Calculated properties

Crystal  Space group  Functional  Remark  Formation energy [eV/atom]
ZrSi₇C₈  R3m  DFT-PBE  -  -0.17
ReTcO6  P4/mmm  LAK  doubtful: it includes the strain energy of another functional's geometry  -1.68
ordered Ga₀.₂₅In₀.₇₅P₀.₅Sb₀.₅  R3m  DFT-PBE  -  -0.10
CuZn₃Sn₂  Pmm2  SevenNet-0 (machine-learned potential)  doubtful: it relaxed to a cell whose proportions differ from the given one's by over 8%  0.04
Ta₃SbO₁₀  Pmm2  RPBE  -  -2.22
ordered Mg₀.₂₅Zn₀.₇₅Se  P3m1  DFT-PBEsol  -  -0.79
WAl  P4/mmm  DFT-PBEsol  -  0.13
MgAl₂As₂  R3̄m  PBEsol+D3(BJ)  -  -0.30
Ca2ZrTiO6  Pmm2  DFT-PBE  -  -3.15
Ga3AlO6  R3  DFT-r2SCAN  -  -2.41
Cd2AsBr  P3m1  SevenNet-0 (machine-learned potential)  -  -0.40
Pb₃MgO₄  P4/mmm  DFT-PBEsol  -  -1.29
ordered InGa₀.₅Al₀.₅Se₃  P6̄m2  DFT-PBE  -  -0.46
SnPbBr4  P2/m  rev-vdW-DF2  -  -1.07
CsInMo₂O₈  P3̄m1  SCAN  -  -2.19
W₃NbS₈  P6̄m2  DFT-PBE  doubtful: it includes the strain energy of another functional's geometry  -0.90